Computed values

| crystal | space group | functional | remark | energy of mixing ΔE_mix (reference states: AgInO2 and AgAlO2, both in space group P63/mmc) [meV per atom] |
|---|---|---|---|---|
| Ag6Al5InO12 | P-31m | HSEsol | doubtful: it includes the strain energy of another functional's geometry | 29.29 |